First-principles data

Task: estimate the r2SCAN result for ZnRh2Zr (space group Fm-3m, #225).
Answer: volume 15.3 Å³ per atom

Q: What does r2SCAN with spin–orbit coupling give for CsPaF6 (space group R-3)?
A: The spin splitting of the valence band is 0.00 meV, the valence-band spin-splitting strength α_v is 0.00 eV Å, the conduction-band spin splitting is 0.00 meV and the spin-splitting strength α in the conduction band is 0.00 eV Å.

Task: estimate the r2SCAN result for Ho2PdGe6 (space group Amm2).
Answer: mean Bader basin volume V_Bader of Ho 16.5 Å3, mean Bader basin volume V_Bader of Pd 19.6 Å3 and mean Bader basin volume V_Bader of Ge 20.8 Å3

Q: What does r2SCAN give for PtIrRh4Ni2 (space group P4/mmm, #123)?
A: The optical dielectric constant (real part, 633 nm) is -28 and the ε_2 at 633 nm is 37.

Task: estimate the r2SCAN result for Zr3AsP2 (space group P6_3/mmc, #194).
Answer: R at λ = 450 nm 36 %, R at λ = 550 nm 47 %, R at λ = 633 nm 56 % and R at λ = 650 nm 58 %

Task: estimate the r2SCAN result for Zr2PdGe2 (space group C2/m).
Answer: mean Bader basin volume V_Bader of Zr 15.6 Å3, mean Bader basin volume V_Bader of Pd 19.1 Å3 and mean Bader basin volume V_Bader of Ge 19.7 Å3

Task: estimate the r2SCAN result for KSbC2O6 (space group C2/c, #15).
Answer: abs(C_Q) for Sb 388 MHz, highest Sb NQR frequency 112 MHz, main component V_zz of the EFG tensor at C 2.61 ×10²¹ V/m² and electric field gradient asymmetry η at the carbon nucleus 0.77

Q: What does r2SCAN give for Au6Cu (space group P4/mmm, #123)?
A: The ρλ product along the least favorable axis is 16.1 ×10⁻¹⁶ Ω m².

Q: What does r2SCAN+rVV10 give for BiK2Cs4P (space group P-6m2, #187)?
A: The electron DOS effective mass is 0.19 m_0, the effective density of states at the conduction band edge at room temperature is 2e+18 cm⁻³, the energy offset of the second conduction band from the first is 1.55 eV, the hole mass is 2.3 m_0, the density of states effective mass of holes is 4.7 m_0 and the valence-band effective DOS at room temperature is 2.5e+20 cm⁻³.

Task: estimate the r2SCAN result for BaSb2B4O12 (space group C2/c).
Answer: main component V_zz of the EFG tensor at Ba 11.0 ×10²¹ V/m², electric field gradient asymmetry η at the barium nucleus 0.13, abs(C_Q) for Ba 62.7 MHz and highest Ba NQR frequency 31.4 MHz

Q: What does r2SCAN give for Ta2VW (space group Fm-3m)?
A: The Fermi-level density of states g(E_F) in the presence of SOC is 0.67 per eV per atom and the atomisation energy per atom including spin-orbit effects is 6.89 eV/atom.

Task: estimate the r2SCAN result for SnIr4La2Ge3 (space group P-4m2, #115).
Answer: volume 19.4 Å³ per atom

Q: What does r2SCAN+U give for K3WCl2F6 (space group P-3m1)?
A: The shortest W–F distance is 1.90 Å, the shortest K–F distance is 2.97 Å and the shortest K–Cl distance is 3.09 Å.

Q: What does r2SCAN give for MgCaBa3 (space group Pm-3m, #221)?
A: The total magnetic moment per atom is 0.07 μB per atom.

Task: estimate the r2SCAN result for Sn23Co6Ho7 (space group P-3m1, #164).
Answer: CIELAB lightness L* 81, a* value 0.00, b* value 1 and CIELAB chroma C* 1

Q: What does r2SCAN give for Ba2Rh2Si (space group C2/c)?
A: The ω_p is 2.80 eV, the √⟨v_F²⟩ is 3.55 ×10⁵ m/s, the λ × ρ_0 is 24.3 ×10⁻¹⁶ Ω m², the lowest free-carrier plasma energy is 1.86 eV, the ω_p,max is 3.74 eV and the resistivity × MFP along the best axis is 15.0 ×10⁻¹⁶ Ω m².

Q: What does r2SCAN give for Cs6U5O28As4 (space group P-1, #2)?
A: The r²SCAN bandgap excluding SOC is 2.41 eV.

Q: What does r2SCAN give for Pt2LaP2 (space group P4/nmm, #129)?
A: The R at λ = 450 nm is 42 %, the R at λ = 550 nm is 41 %, the R at λ = 633 nm is 46 % and the R at λ = 650 nm is 46 %.

Q: What does r2SCAN give for orthorhombic Ca2Ge?
A: The formation energy per atom is -0.72 eV/atom.

Task: estimate the HSE06 result for Na4Co7O14 (space group P-6).
Answer: calculated minimum direct energy gap 2.37 eV

Task: estimate the r2SCAN result for HgK2Si4O10 (space group P-1, #2).
Answer: E above hull 0.0 meV atom⁻¹, cohesive energy (E_coh) 5.48 eV/atom, crystallographic density D_x 3.59 g/cm^3 and E_form (SOC) -2.578 eV/atom

Task: estimate the r2SCAN result for Rh6YSi4 (space group P-6m2, #187).
Answer: ratio of absorption cross-section to particle volume for a small sphere suspended in water at wavelengths of 400 to 700 nm 14 μm²/μm³ and ratio of absorption cross-section to particle volume for a small sphere suspended in water at wavelengths of 700 to 1350 nm 4.3 μm²/μm³

Q: What does r2SCAN+U give for MnS2O8 (space group R3, #146)?
A: The volume is 12.3 Å³ per atom.

Q: What does r2SCAN give for Cs (space group Im-3m) (remark: metallic, and in good metals electrons carry most of the heat)?
A: The ratio of bulk to shear moduli (K/G) is 2.77, the P-wave velocity V_P is 1.24 km s⁻¹, the shear sound velocity is 0.61 km s⁻¹, the Debye velocity is 0.69 km s⁻¹, the θ_D is 41 K and the minimum lattice thermal conductivity is 0.06 W m-1 K-1.
Measurements on Cs (Im-3m) find a longitudinal speed of sound of 1090 m/s (bcc, 293 K), a transverse speed of sound of 590 m/s (295 K) and a Debye temperature of 38 K (low-temperature value).